Computed values

Within r2SCAN+rVV10, pseudomorphic Ta/Rh(111) is found to have a lower principal misfit strain (positive if stretched) (against its own bcc (110)) of -18.7 %, a higher principal misfit strain (positive if stretched) (against its own bcc (110)) of -0.4 % and a biaxial misfit strain (positive if stretched) (against fcc (111) at the same volume per atom) of -8.7 %.

pseudomorphic Ir/V(110) was studied in r2SCAN+rVV10, where its lower principal misfit strain (positive if stretched) (against its own fcc (111)) equals -10.4 %, its higher principal misfit strain (positive if stretched) (against its own fcc (111)) equals 9.7 % and its biaxial misfit strain (positive if stretched) (against bcc (110) at the same volume per atom) equals -2.2 %.